Computed values

Q: What does r2SCAN+rVV10 give for the clean Mo(100) surface (0.79 nm² cell) (remark: r2SCAN+rVV10's magnetism here may be an artefact)?
A: The surface work function is 4.15 eV.

Task: estimate the r2SCAN+rVV10 result for fluorinated HfO2(001) (monoclinic), 7.6 bridging F nm⁻², after adsorption of 0.9 HF nm⁻² (1.05 nm² cell) (remark: from a provisional projection; the starting surface has a lower form).
Answer: mean ICOHP per H-O bond, added H with 1 O neighbors -9.12 eV and mean hydrogen–oxygen bond order (ICOBI) for added hydrogen bound to 1 O 0.76